Calculated properties

formula & case & theory & remark & work function of the bare surface [eV] \\
\hline
bare Ni(111) & ordered monolayer of the phosphonic acid C18H39O3P (R-PO(OH)2 → RPO3H* + ½ H2, R = octadecyl), 3.85 molecules per nm², 1 per cell & optB88-vdW on rev-vdW-DF2 geometries & not checked against measurements; noisy by about 0.05 eV & 5.39 \\